1. Heusler ScNi<sub>2</sub>Sn in Fm-3m, no. 225: DFT (PBE) crystallographic density D<sub>x</sub> 7.58 g cm⁻³, energy relative to the most stable decomposition products -26 meV atom⁻¹, E<sub>coh</sub> 4.75 eV per atom, DOS(E<sub>F</sub>) 0.64 per eV per atom
2. cubic perovskite CsCuCl<sub>3</sub>: r²SCAN+rVV10 formation energy from the elements -1.45 eV per atom
3. SrBeI4 in P4/nbm: HSE06 hybrid DFT calculated band gap E<sub>g</sub> 4.26 eV
4. Cs<sub>2</sub>CdCoO<sub>4</sub> in P2<sub>1</sub>/m, no. 11: r²SCAN+U atomic volume 19.1 Å^3/atom